Computed values

Q: What does HSE06+D3 give for monoclinic CrGa3Te6 (space group P2_1/m)?
A: The net magnetization is 0.3 μB per atom.

Task: estimate the HSE06 result for rhombohedral MgBaAsF (space group R-3m).
Answer: calculated min. direct gap 2.65 eV and calculated band gap including spin-orbit coupling 2.29 eV

Q: What does r²SCAN give for PdRu2O4 (space group Pm)?
A: The density is 7.89 g/cc, the E_hull (compound itself excluded from the hull) is 146 meV/atom, the E_coh is 4.88 eV/atom and the N(E_F) is 0.46 per eV per atom.

Q: What does r²SCAN+rVV10 give for Ir2AsO5 (space group C2/m) (remark: the magnetic order is undecided)?
A: The largest local moment is 0.28 μ_B, the magnetization is 0.11 T, the modulus of the electron spin polarization P(E_F) is 21 % and the energy advantage of parallel spin alignment over the best alternative arrangement is 0.0 meV per magnetic atom.

Q: What does r²SCAN give for trigonal Co3Mg3Sc2 (space group P-3m1)?
A: The formation energy from the elements is -0.1 eV/atom.

Task: estimate the r²SCAN result for KMn2H6 (space group Fm-3m).
Answer: bulk elastic modulus 52 GPa

Q: What does r²SCAN give for orthorhombic Zn2Y2O5 (space group Pnma)?
A: The formation energy from the elements is -2.8 eV/atom.

Q: What does r²SCAN+rVV10 give for orthorhombic Bi2Cu4O (space group Cmcm)?
A: The formation energy from the elements is -0.2 eV/atom.

Q: What does r²SCAN+rVV10 give for orthorhombic PdPS (palladium phosphide sulfide) (space group Pbcn)?
A: The net magnetization is 0.0 μB per atom.

Q: What does r²SCAN+rVV10 give for orthorhombic Cu2CTe3 (space group Imm2)?
A: The cell volume per atom is 22 Å³ per atom.

Task: estimate the r²SCAN result for tetragonal Pt2FeTa (space group I4/mmm).
Answer: net magnetization 0.7 μB per atom

Task: estimate the r²SCAN result for LiZr2S3 (space group P63/mmc).
Answer: formation energy from the elements -1.7 eV/atom

Task: estimate the r²SCAN+rVV10 result for Ca6MnBi3N2 (space group I4/mmm).
Answer: bulk elastic modulus 55 GPa

Task: estimate the r²SCAN result for the (011) surface of WSi2 (space group Pnma).
Answer: γ_surf 2.4 J m-2

Task: estimate the diffusion Monte Carlo on cohesion (with LDA's fixed nodes, against r²SCAN) result for trigonal Mg2BaP2 (space group P-3m1).
Answer: change in cohesive energy on going from DFT to diffusion QMC -0.13 eV/atom

Task: estimate the r²SCAN result for Pb2MgIrO6 (space group C2/m).
Answer: largest local moment 0.92 μ_B, magnetization 0.00 T and energy advantage of parallel spin alignment over the best alternative arrangement -113 meV per magnetic atom

Q: What does r²SCAN give for tetragonal CuPt4Ir2Mn4Li (space group P4/mmm)?
A: The shear modulus is 81 GPa and the elastic modulus is 211 GPa.

Q: What does r²SCAN give for orthorhombic In2CoY (space group Imma)?
A: The cell volume per atom is 22 Å³ per atom.

Task: estimate the r²SCAN result for monoclinic CoNb2P (space group P2_1/m).
Answer: density 7.93 g/cc, E_hull (compound itself excluded from the hull) 13 meV/atom, E_coh 5.94 eV/atom and N(E_F) 0.53 per eV per atom

Task: estimate the r²SCAN result for tetragonal Sc2YNdO6 (space group P4_2/nmc).
Answer: cell volume per atom 13 Å³ per atom

Q: What does r²SCAN give for monoclinic Au4Ag2Ra (space group C2/m)?
A: The net magnetization is 0.0 μB per atom.

Task: estimate the r²SCAN result for hexagonal Fe (elemental iron) (space group P6_3/mmc).
Answer: largest local moment 2.94 μ_B, magnetization 2.70 T, modulus of the electron spin polarization P(E_F) 64 % and energy advantage of parallel spin alignment over the best alternative arrangement 136 meV per magnetic atom
Experimentally, Fe (bcc, Im-3m) has a saturation magnetisation of 2.2 T. Experimentally, Fe (fcc, Fm-3m) has an ordered moment of 0.7 μB (for Fe, metastable fcc phase).

Task: estimate the r²SCAN+rVV10 result for LaMg2AsS5 (space group P-1).
Answer: cell volume per atom 21 Å³ per atom

Q: What does PBEsol give for a monoclinic MnVLu2C3(201) slab (space group Cm)?
A: The γ_surf is 2.2 J m-2.

Q: What does r²SCAN+rVV10 give for tetragonal BeZnTe2 (space group P-4m2)?
A: The formation energy from the elements is -0.5 eV/atom.

Q: What does r²SCAN give for monoclinic WIrAg2O6 (space group P2_1/m) (remark: without spin-orbit coupling)?
A: The calculated band gap is 0.1 eV.

Task: estimate the r²SCAN+U result for hexagonal OsCr2CsO6 (space group P6_322).
Answer: calculated band gap 1.6 eV

Task: estimate the r²SCAN result for Ti2NiGe2 (space group P21/m).
Answer: formation energy from the elements -0.6 eV/atom

Q: What does r²SCAN give for orthorhombic Pt3Sc2Si2 (space group Pbam)?
A: The net magnetization is 0.0 μB per atom.

Task: estimate the PBEsol+DMFT at 600 K with a fixed double counting, paramagnetic result for cubic CuNi7 (space group Fm-3m) (double counting: fixed, bands: pbesol, kelvin: 600).
Answer: PM-state E_gap (DMFT) 0.0 eV, DMFT mass enhancement 1/Z 2.00, Sommerfeld parameter γ per f.u. in dynamical mean-field theory (DMFT) 120.3 mJ/(mol K²), largest long-lived local moment along one axis in paramagnetic DMFT 0.30 μ_B and largest DMFT instantaneous local moment m_inst along the spin quantisation axis 1.03 μ_B

Task: estimate the r²SCAN result for rhombohedral Bi2Ta3Hf3 (space group R32).
Answer: calculated band gap 0.0 eV

Task: estimate the r²SCAN result for MoNiSi (space group Pnma).
Answer: cell volume per atom 13 Å³ per atom